First-principles data

At the HISS level, an O vacancy next to 2 substitutional N on 2 neighboring O sites, near the interface of amorphous SiO2 on amorphous InGaZnO4 (1.3 Å into the amorphous InGaZnO4 from interface 1) (remark: one site in one model; a metastable level in HSE06; the glass itself may hold the carrier; the same calculation in HSE06 missed its lab check) shows a -1/-2 CTL referenced to the VBM of amorphous InGaZnO4 of 3.42 eV.